First-principles data

According to ωB97X-D3(BJ), gaseous Ti(NMe2)3(SMe)⁻ (doublet, anion of: tris(dimethylamido)(methanethiolato)titanium) has a summed Hirshfeld spin population over the SCH3 ligand atoms of 0.04.